Computed values

formula, system, functional, remark, "log10 of the equilibrium fractional coverage of the molecular (non-dissociated) precursor state at 250 °C, ignoring its reactions"
a-SiO₂ with a surface OH coverage of 4.1 per nm², "tricarbonyl(trimethylenemethane)ruthenium adsorbed on a full inhibitor layer of pivalic acid (bound by tBuCOOH + OH* → C5H9O2* + H2O; 2.8 per nm²), 1.45 nm² supercell, gas pressure 10 Pa", transition-state theory on r2SCAN+rVV10, not checked against measurements; one patch of a glass that a learned potential made; the slab has a lower form; with estimated vibrations, -8.3